[DFT (LDA)] antimony phosphate (SbPO4) (space group P21/m, no. 11), isolated sheet, 2 layers (remark: doubtful): conduction-band effective mass = 4.07 m₀
[PBE+D3(BJ)] TaSnS4 (space group P-3m1, no. 164), neutral H at an interstitial site (H_i), 24-atom cell: N(E) within ~0.4 eV of E_F = 0.240 states/eV per atom
[DFT-PBEsol] In2GaAl2As5 (space group R3m): lowest zone-center optical phonon frequency (negative if imaginary) = 34.64 1/cm
[DFT-PBE] Pb2SnSeTe2 (space group Imm2, no. 44) (remark: doubtful: it includes the strain energy of another functional's geometry): formation enthalpy = -0.4 eV/atom
[DFT-PBE] LiPdGa2 (space group Fm-3m, no. 225), (110) surface, 4.4 Å film: nearest-neighbor distance averaged over all atoms = 2.673 Å, extent of the slab's atomic coordinates along the surface normal = 3.364 Å, shortest interatomic distance = 2.623 Å
[DFT-PBEsol] ordered WGe0.5Si1.5 (space group Cmmm, no. 65): a = 6.458 Å, lattice constant b = 15.81 Å, cell parameter along the c axis = 3.229 Å
[PBE+U] Mg3CdZn4O8 (space group Pm, no. 6), neutral vacant Mg site (VMg) (site 3 of 3), 32-atom cell: total magnetization of the cell = 2 μ_B, max. atomic spin moment m_s = 0.358 μ_B
[DFT-PBE] iron rhodium (FeRh), thin (110)-oriented layer, about 10 Å thick, with Zr for the outermost Fe: calculated electronic band gap = 0.0 eV